{"compound": "fluorinated monoclinic HfO2(-111) surface at a F coverage of 18.3 nm⁻²", "system": "ligand transfer F* + AlCl2(CH3) → Cl* + AlFCl(CH3), which hands Cl to a top Hf atom (originally bonded to 5 F and 3 O), surface unit cell of 1.31 nm²", "method": "HSE06-D3(BJ)//r2SCAN+rVV10", "remark": "r2SCAN+rVV10 missed its lab check on barriers; a higher saddle may lie on the way; a lower path may exist; a more strongly bound state lies off this path; other bonds change too; the barrier may be largely the molecule's release from another site; the starting site has a lower form; the surface is metastable, as it has a lower form", "overall energy barrier, desorption included (largest energy rise from any state to any later state) [eV]": 1.92}
{"compound": "α-cristobalite SiO2(101) with 4.9 single silanols per nm²", "system": "band of the Si-O stretch of OH bonded to Si (mixed with the bend of OH bonded to Si; motion of the slab's own bonds; the higher in wavenumber of 2 such; 2 modes per cell) at the reacting site after the step Hf-O-H* + SiMe3(NMe2) → Hf-O-SiMe3* + HNMe2 (earlier: HfCl4 binds at O-H and loses Cl as HCl, then H2O replaces the grafted group's Cl with OH, releasing HCl (three times)), 1.6 nm² cell", "method": "r2SCAN+rVV10", "remark": "not checked against measurements; the product may have lower forms", "out-of-plane IR intensity per cell [km/mol]": 180}
{"compound": "freestanding (010)-oriented ZrO2 thin film 6 cation layers thick, cut from the ferroelectric orthorhombic Pca2_1 phase", "system": "c-polar, 2×1 surface cell (54 Å²), clean faces, 1 La_Zr + 1 H_i, both at the second cation layer", "method": "r2SCAN+rVV10", "remark": "not checked against measurements", "dopant formation energy with H2O and hexagonal La2O3 as sources and monoclinic ZrO2 as sink [eV per La]": -1.024, "dopant-induced shift in the vacuum-level step ΔE_vac (dopant side minus far side) [eV]": -0.07}
{"compound": "the reaction SiCl4* → SiCl3* + Cl* on Si-terminated PtSi(011) (axes b < a < c) precovered with 5.1 Cl per nm²", "system": "1.58 nm² cell", "method": "rev-vdW-DF2", "remark": "the barrier may be too high, as the path starts above the reactants' lowest state; the layer rearranges into a higher form than its reference, and a lower one may exist", "Si-Cl bond length in the transition state (breaking bond) [Å]": 2.17, "ν_imag of the transition state (magnitude, slab frozen) [cm^-1]": 51, "total net Bader charge of the adsorbed species in the TS geometry [e]": -0.24, "zero-point energy contribution to the forward activation barrier [eV]": -0.03}